Calculated properties

r²SCAN predicts that diffusive transport of sulfur in the bulk of molybdenum (remark: this method missed its lab check) has a migration barrier of the S interstitial or interstitialcy of 0.31 eV.